Simulation summary

Q: What does HISS give for a silicon vacancy (V_Si) near the interface of SiO$_{2}$ with (001)-oriented Si$_{0.75}$Ge$_{0.25}$ coherently strained to silicon (5.0 angstroms inside the Si$_{0.75}$Ge$_{0.25}$ from interface 1, at a site with 1 Ge and 3 Si bonds) (remark: one site in one model; not converged with the cell's size; the same calculation in HSE06 missed its lab check)?
A: The energy of the -1/-2 transition level relative to the valence-band edge of Si$_{0.75}$Ge$_{0.25}$ is 1.03 eV.

Q: What does HSE give for N on Si's site near the interface of pseudomorphic Si0.75Ge0.25 on Si(001) (Si$_{0.75}$Ge$_{0.25}$ side of interface 1, d = 3.1 Å) (remark: one site in one model; this method missed its lab check)?
A: The energy of the +1/0 transition level relative to the valence-band edge of Si$_{0.75}$Ge$_{0.25}$ is 0.10 eV and the energy of the 0/-1 transition level relative to the valence-band edge of Si$_{0.75}$Ge$_{0.25}$ is 0.59 eV.